| Crystal | Symmetry | Case | Functional | Remark | Result |
|---|---|---|---|---|---|
| BGaNSb | P-6m2 | - | LDA | doubtful | density of states within about 0.2 eV of the Fermi energy 0.033 states/eV per atom |
| PdPtS4 | - | isolated sheet, biaxially strained in plane by +3% | r2SCAN | - | ionization potential (IP) 6.48 eV |
| B4WZr | P-6m2 | - | vdW-DF-C09 | - | calculated bandgap 0.00 eV |
| GeSi3Sn4 | Pmm2 | (010) plane strained biaxially by -2.4% | r2SCAN | - | longest Sn–neighbour distance in the first coordination sphere 2.740 Å; out-of-plane strain normal to (010) 1.486 % |